Simulation summary

hexagonal close-packed lutetium by PBEsol => spin moment of Lu 0.00 μB